amorphous Si40C44H60 (SiC:H, [H] = 42 at.%), reaction Si-C + HF → Si-F + H-C of one molecule with one Si-C bond, at one 1.92 Å bond picked as typical, with the attacked Si bonded to 4 C, and the leaving C to 2 H and 2 Si at angles of 103°, 109° and 120° to the bond, at the transition state; r2SCAN+rVV10 (remark: the glass is a bond-switching model; the highest of 2 saddles); Bader charge on Si at the site of attack: 2.57 e; Bader charge on the leaving C atom: -0.71 e; Bader charge of the fluorine from the molecule: -0.83 e; q_Bader(transferred H): 0.04 e